thortveitite-type Mg2As2O7, (110) facet, 15.5 Å film / MACE-MPA-0+D3(BJ) (machine-learned potential) (remark: doubtful: the cells may differ in a second way, such as a distortion that only some of them made, so their differences needn't come from the stated change) / surface formation energy 0.71 J/m^2
orthorhombic Co2VTiSi2 [Pmn21], (100) facet, 5.4 Å film / LDA (remark: doubtful: it includes the strain energy of another functional's geometry) / surface formation energy 3.20 J/m^2
orthorhombic WTiGe2Si2 [F222], (110) facet, 4.1 Å film / rev-vdW-DF2 (remark: doubtful: it includes the strain energy of another functional's geometry) / surface formation energy 1.29 J/m^2
monoclinic AlScO3 [C2/m], (100) facet, 12.5 Å film / rigid-ion Morse (force field) / surface formation energy 1.00 J/m^2
CuV2O6 [P-1], (100) surface, 10.4 Å film / PBEsol / surface formation energy 0.42 J/m^2
orthorhombic Ni2MgP [Pnma], (100) facet, 16.0 Å film / MACE-MPA-0 (machine-learned potential) / surface formation energy 1.51 J/m^2
Cd4SSe3 [Cm], (010) surface, 10.8 Å film / Stillinger-Weber (force field) / surface formation energy 0.81 J/m^2
orthorhombic GaIn2As2Sb [Imm2], (010) facet, 6.4 Å film / r2SCAN / surface formation energy 0.62 J/m^2
rhombohedral NiTiSi4 [R-3m], (11-20) facet, 7.3 Å film / PET-OMat-S (machine-learned potential) / surface formation energy 1.40 J/m^2
trigonal SrSi2 [P-3m1], (11-20) facet, 7.9 Å film / PBE (remark: doubtful: it includes the strain energy of another functional's geometry) / surface formation energy 0.56 J/m^2
1T-RhTe2, (10-10) facet, 16.9 Å film / PBEsol / surface formation energy 0.79 J/m^2
monoclinic MgSiO3 [C2/m], (001) facet, 22.2 Å film / PBE+D3(BJ) (remark: doubtful: it includes the strain energy of another functional's geometry) / surface formation energy 1.95 J/m^2
vacancy-ordered double perovskite SnRb2Br6, (111) facet, 6.1 Å film / r2SCAN / surface formation energy 0.08 J/m^2
monoclinic Bi3SbSe2Te4 [Cm], (010) facet, 8.6 Å film / LDA (remark: doubtful: it includes the strain energy of another functional's geometry) / surface formation energy 0.61 J/m^2
orthorhombic LaSeBr [Pnma], (010) facet, 6.8 Å film / PET-MAD-S 1.6 (machine-learned potential) / surface formation energy 0.33 J/m^2
tetragonal Zr2HfN3 [I4/mmm], (001) facet, 6.9 Å film / r2SCAN (remark: doubtful: it includes the strain energy of another functional's geometry) / surface formation energy 1.65 J/m^2